Computed values

r2SCAN+rVV10 run on Rb2CdSnTe4 (I-42m) finished: density = 5.28 g cm⁻³, decomposition energy ΔE_d (compound minus competing phases) = -34 meV per atom, cohesion energy = 2.86 eV per atom
r²SCAN run on rock-salt RaSe (Fm-3m), temperature: 300 finished: phonon thermal conductivity κ_ph in the direction where it is highest, from the Boltzmann equation with r2SCAN at 300 K = 4.82 W/mK, isotope-pure κ_ph at T = 300 K, averaged over directions (BTE, r2SCAN) = 4.84 W/mK, four-phonon contribution to the total scattering rate of heat-carrying phonons at 300 K (BTE, r2SCAN) = 13.1 %, r2SCAN BTE mean free path Λ_50 at 50% thermal conductivity accumulation at 300 K = 40.5 nm, BTE-calculated LTC along the a axis at 300 K using r2SCAN = 4.82 W/mK, phonon thermal conductivity along b at 300 K from r²SCAN Boltzmann transport calculations = 4.82 W/mK
HSE06 run on La1 O1 Sb1 Zn1 (P4/nmm) finished: calculated band gap E_g = 0.57 eV
r2SCAN+U run on Au1 Co1 O2 (R-3m), temperature: 300 finished: κ_L along c at 300 K (r2SCAN+U, phonon BTE) = 46.49 W/mK